DFT results

Task: estimate the LDA result for a (110)-oriented film of MgY2Sc (~7 Å thick, outermost Mg replaced by Cd).
Answer: DOS near E_F (about ±0.2 eV) 1.729 states/eV per atom

Q: What does LDA give for RuPtNi2Al2 [P4mm] (remark: doubtful: it includes the strain energy of another functional's geometry)?
A: The formation energy per atom is -0.44 eV per atom.

Q: What does r2SCAN+rVV10 give for a neutral Sr vacancy (site 1 of 2) in Sr3TiFe2O9 [P-3m1] (45-atom cell)?
A: The DOS near E_F (about ±0.4 eV) is 0.192 states/eV per atom, the spin polarisation near the Fermi level is 25.96 %, the net spin magnetic moment per cell is 22.02 μB and the largest single-site spin moment (m_max) is 3.090 μB.

Task: estimate the PBEsol+D3 result for the neutral Ga_Li defect (site 2 of 2) in Li3AlGa2O6 [C2/m] (36-atom cell, μ_i = μ_i(pure element)) (remark: doubtful: it includes the strain energy of another functional's geometry).
Answer: ΔE_f 5.49 eV

Q: What does HSE06 give for the (11-20) facet of LuTeH [P-6m2] (5.8-Å-thick slab)?
A: The surface formation energy is 0.85 J/m².

Q: What does PBEsol give for the (100) surface of Cs2CaI4 [I4/mmm] (6.0 Å film)?
A: The IP is 5.76 eV.

Task: estimate the HSE06 result for the (010) facet of ordered HgSe0.2Te0.8 [Cm] (4.6-Å-thick slab).
Answer: calculated lowest direct bandgap 1.907 eV

Q: What does PBEsol give for the neutral B_i defect in K2TiRuO6 [Fm-3m] (40-atom cell, μ_i = μ_i(pure element)) (remark: doubtful)?
A: The ΔE_f is -2.94 eV.

Q: What does r2SCAN give for the Hf_In defect in AgInTe2 [I-42d] (substituted fraction x = 1/8)?
A: The a is 6.514 Å, the c is 12.89 Å, the average distance from the dopant site to its 4 nearest neighbors is 2.767 Å and the ΔV/V (per-atom volumes) is 0.263 %.

Q: What does HSE06 give for the neutral V_Hf defect (next to 3 Se and 3 Te) in a sheet of HfSeTe (periodic cell with 27 atoms) (remark: doubtful)?
A: The workfunction is 5.57 eV.

Task: estimate the LDA result for Ir4Cu3Ni [Fmm2].
Answer: DOS near E_F (about ±0.4 eV) 1.023 states/eV per atom

Task: estimate the HSE06 result for NaBiF6 [R-3].
Answer: calculated ε(lowest unoccupied) − ε(highest occupied) 5.370 eV

Q: What does r2SCAN give for Rh10GeAs4 [C2/m]?
A: The DOS near E_F (about ±0.4 eV) is 0.419 states/eV per atom.

Q: What does r2SCAN+D3(BJ) give for Zr substituting for Sr (site 3 of 3) in Sr3CaRu2O9 [P21/c] (1 in 12) (remark: not the ground state)?
A: The calculated largest gap near E_F is 0.381 eV and the calculated ε(lowest unoccupied) − ε(highest occupied) is 0.000 eV.

Task: estimate the HSE06 result for the (010) facet of Cu2HgSiSeTe3 [Cm] (4.3-Å-thick slab) (remark: doubtful: the cells may differ in a second way, such as a distortion that only some of them made, so their differences needn't come from the stated change).
Answer: surface formation energy 0.28 J/m²

Q: What does r2SCAN give for ordered In0.25Al0.25Ga0.5As0.5P0.5 [Pm]?
A: The ΔE_mix vs. Pmm2 InGa3As2P2 and Pmm2 InAl3As2P2 is 0.506 meV atom⁻¹.